HSE06 on r2SCAN geometries gives a Ga atom (bonded to 4 O; 3.44 Å from the defect) at an O vacancy holding two H (charge +2; as one H on metal and a hydroxyl; the missing O was bonded to 1 In, 1 Ga and 1 Zn; nearest metals Ga at 1.8 Å, In at 2.4 Å, Zn at 2.5 Å, Zn at 3.0 Å and Ga at 3.6 Å) in InGaZnO₄ in the amorphous phase (remark: such values missed their lab check; a learned potential made the glass) a ⁷¹Ga quadrupolar coupling constant C_Q of -14.4 MHz.